{"formula": "CuSe", "sg": "P63/mmc", "case": "started as NiAs type", "xc": "rev-vdW-DF2", "remark": "doubtful: it includes the strain energy of another functional's geometry", "ΔEf [eV per atom]": -0.08, "lab value": "CuSe (α, P63/mmc): formation enthalpy = -39.5 kJ/mol (298 K)"}